DFT results

compound & space group & functional & remark & result \\
\hline
Ba3Lu2O7 & I4/mmm & LDA & doubtful: it includes the strain energy of another functional's geometry & enthalpy of formation -3.13 eV atom⁻¹ \\
orthorhombic ordered RbCuTe$_{0.5}$Se$_{0.5}$ & Amm2, orthorhombic & PBEsol & - & bulk modulus B$_0$ 15 GPa \\
orthorhombic Br$_2$ClTl$_3$ & Immm, orthorhombic & DD-RSH-CAM & - & calculated bandgap energy 3.55 eV \\
tetragonal Ni$_2$Sc$_3$Zn & P4/mmm, tetragonal & r2SCAN-L & - & N(E) within ~0.2 eV of E$_F$ 0.654 states/eV per atom \\